First-principles data

Q: What does DFT-PBEsol give for AlNi4Si3Y2 (P-4m2)?
A: The frequency shift per unit pressure of the highest Gamma-point phonon is 5.05 cm⁻¹ per GPa, the mode Grüneisen parameter of the highest-frequency zone-center phonon is 1.97, the pressure coefficient of the highest-frequency Raman mode is 5.05 cm⁻¹ per GPa, the minimum Grüneisen parameter of zone-center modes above 50 cm⁻¹ is 1.43, the bulk modulus K under hydrostatic loading is 145 GPa and the maximum zone-center phonon frequency without the nonanalytic correction is 371 1/cm.

Q: What does r2SCAN+U give for Mg2Mo3O8 (P63mc)?
A: The frequency shift per unit pressure of the highest Gamma-point phonon is 4.32 cm⁻¹ per GPa, the mode Grüneisen parameter of the highest-frequency zone-center phonon is 0.88, the pressure coefficient of the highest-frequency Raman mode is 4.22 cm⁻¹ per GPa, the minimum Grüneisen parameter of zone-center modes above 50 cm⁻¹ is 0.31, the bulk modulus K under hydrostatic loading is 175 GPa and the maximum zone-center phonon frequency without the nonanalytic correction is 853 1/cm.

Task: estimate the DFT-r2SCAN result for C4NZr5 (R-3m).
Answer: frequency shift per unit pressure of the highest Gamma-point phonon 3.19 cm⁻¹ per GPa, mode Grüneisen parameter of the highest-frequency zone-center phonon 1.13, pressure coefficient of the highest-frequency Raman mode 3.19 cm⁻¹ per GPa, minimum Grüneisen parameter of zone-center modes above 50 cm⁻¹ 1.13, bulk modulus K under hydrostatic loading 235 GPa and maximum zone-center phonon frequency without the nonanalytic correction 661 1/cm

Q: What does r2SCAN+U give for A-site-ordered perovskite Cu3O12Sn4Sr?
A: The frequency shift per unit pressure of the highest Gamma-point phonon is 5.59 cm⁻¹ per GPa, the mode Grüneisen parameter of the highest-frequency zone-center phonon is 1.63, the pressure coefficient of the highest-frequency Raman mode is 5.59 cm⁻¹ per GPa, the minimum Grüneisen parameter of zone-center modes above 50 cm⁻¹ is 0.14, the bulk modulus K under hydrostatic loading is 199 GPa and the maximum zone-center phonon frequency without the nonanalytic correction is 682 1/cm.